Calculated properties

With r²SCAN+rVV10, we obtain for C₁₂H₁₉CuN₅O₂S (space group P1̄) a principal EFG component V_zz at the Cu site of -4.70 ×10²¹ V/m², an EFG asymmetry (Cu) of 0.25, an abs(C_Q) for Cu of 25.0 MHz, a max. NQR freq. (Cu) of 12.6 MHz, a principal EFG component V_zz at the S site of 20.8 ×10²¹ V/m² and an EFG asymmetry (S) of 0.41.